DFT results

With HSE06 on r2SCAN geometries, we obtain for an In atom (with a share of the trapped electrons; neighbours O at 2.06, 2.21, 2.22 and 2.24 Å; nearest metal In at 3.01 Å; 1.94 Å from the defect) at an O vacancy (charge 0; the missing O was bonded to 3 In; nearest metals In at 1.8 Å, In at 1.9 Å, In at 2.4 Å, Zn at 3.0 Å and In at 3.8 Å) in amorphous indium-zinc oxide (5:1 In:Zn) (remark: such values missed their lab check, which had only other elements; a learned potential made the glass) a quadrupole coupling constant C_Q of ¹¹⁵In of -147 MHz and an EFG asymmetry parameter η of 0.69.